Computed values

compound  symmetry  case  method  remark  quadrupole coupling eQVzz/h of ⁹¹Zr [MHz]  net spin on the atom (in its Voronoi cell) [electrons]
monoclinic ZrO2  P21/c  Ca on Zr's site next to F on O's site, charge 0, spin 1/2, on the O site with 3 Zr at a mean 2.09 Å, about C1 symmetry, nucleus: Zr with 7 O at 2.05 to 2.27 Å, 3.24 Å from the atom with the most spin  r2SCAN on HSE06 geometries  this charge is never the stable one  -23.6  -0.003